We ran r2SCAN ΔSCF on r2SCAN+rVV10 geometries on a surface Ru atom (bonded to 9 Ru; 1.2 Å below the surface's top heavy atom; one of 4 alike) of O(2×2)/Ru(0001) surface with hcp-site O at 1/4 ML coverage and found that its core-level Ru 3d5/2 binding energy (from the Fermi level, calibrated to one measured line) is 279.49 eV, its core-level Ru 3d5/2 binding-energy shift (relative to the substrate's own line) is -0.51 eV, its initial-state part of the Ru 3d5/2 shift (relative to the substrate's own line) is -0.44 eV and its final-state (screening) part of the Ru 3d5/2 shift (relative to the substrate's own line) is -0.07 eV.